HSE06 predicts that V_O in hexagonal La2O3 (charge -1, spin 1/2, on the O site with 6 La at a mean 2.73 Å, about C3v symmetry, nucleus: La with 7 O at 2.31 to 2.75 Å, 3.98 Å from the atom with the most spin, mean of 3 alike) (remark: hardly checked against measurements for such a metal; this charge is never the stable one; the defect's images may have set the spin's place; the orbital term is left out, and may be large; the isotropic part lacks core polarization) has a principal ¹³⁹La hyperfine coupling of smallest magnitude of 13.5 MHz, a principal ¹³⁹La hyperfine coupling of second-largest magnitude of 13.9 MHz and a principal ¹³⁹La hyperfine coupling of largest magnitude of 14.6 MHz. HSE06 gives La on Zr's site in HfZrO4 in Pc (polar orthorhombic phase, Hf and Zr in alternate (001) planes, charge +1, spin 1, about C1 symmetry, nucleus: La with 8 O at 2.29 to 3.00 Å, part of the defect, 4.72 Å from the atom with the most spin) (remark: a lower, rearranged state exists; the defect's images may have set the spin's place; the isotropic part lacks core polarization) a principal ¹³⁹La hyperfine coupling of smallest magnitude of 34.6 MHz, a principal ¹³⁹La hyperfine coupling of second-largest magnitude of 58.9 MHz and a principal ¹³⁹La hyperfine coupling of largest magnitude of 113 MHz. HSE06 predicts that the La_Hf–H_i center in m-HfO2 (charge +1, spin 1/2, about C1 symmetry, nucleus: La with 7 O at 2.28 to 2.45 Å and 1 H at 2.85 Å, part of the defect, 2.34 Å from the atom with the most spin) (remark: the isotropic part lacks core polarization) has a principal ¹³⁹La hyperfine coupling of smallest magnitude of 84.7 MHz, a principal ¹³⁹La hyperfine coupling of second-largest magnitude of 85.4 MHz and a principal ¹³⁹La hyperfine coupling of largest magnitude of 206 MHz.